compound, space group, system, theory, result
B2PSb, I-42d, -, r2SCAN, shear modulus (Hill average) 126.6 GPa; Young's modulus (Hill average) 289.2 GPa; elastic constant C11 272.3 GPa; elastic constant C12 62.75 GPa; elastic constant C13 69.83 GPa
Ta2MoGa2, P4/mbm, -, PET-OMAD-S (machine-learned potential), formation energy -0.23 eV/atom
chalcopyrite MgGeP2, -, +1% equibiaxial strain in (001), HSE06, electron effective mass 0.35 m_e
BiIn2Ag6Sb, P-6m2, -, MACE-MPA-0 (machine-learned potential), elastic constant C11 58.13 GPa; elastic constant C12 58.07 GPa; elastic constant C13 31.48 GPa; elastic constant C33 84.86 GPa; elastic constant C44 5.92 GPa
Co2Nb, P6_3/mmc, -, r2SCAN, magnetic moment 0.92 μB/atom
C3H9ClPb, P2_1/m, -, LDA, electron effective mass 0.77 m_e
BaNiCu2, R3m, -1% biaxial strain in the (0001) plane, PBEsol, "density of states within about 0.2 eV of the Fermi level 0.565 states/eV per atom; mean Fermi velocity 4.772 10⁵ m/s; energy relative to the unstrained cell 2.528 meV/atom; mean in-plane stress, positive in tension -1.973 GPa"
WLa2O6, C2/m, -, PET-OMat-S (machine-learned potential), lowest optical phonon at the zone centre (negative if imaginary) 41.28 cm⁻¹
L12 Pt3Zr, Pm-3m, -, SevenNet-l3i5 (machine-learned potential), shear modulus (Hill average) 66.15 GPa; Young's modulus (Hill average) 180.5 GPa; elastic constant C11 297.8 GPa; elastic constant C12 183.1 GPa; elastic constant C44 72.78 GPa; Poisson's ratio (Hill average) 0.364
CaSiF6, R-3, "uniaxial strain ∥ [0001]: +2%, transverse dimensions constant", HSE06, mean distance to the nearest neighbour 1.765 Å; shortest distance from F to its first shell of neighbours 1.693 Å; longest distance from F to its first shell of neighbours 1.693 Å
AlMn3Cr2, P4/mmm, at a pressure of 2.5 GPa, rMS-RPBEl, theoretical band gap 0.00 eV
SnSrCs2GeTe4, Cm, -, ωB97X, theoretical band gap 4.99 eV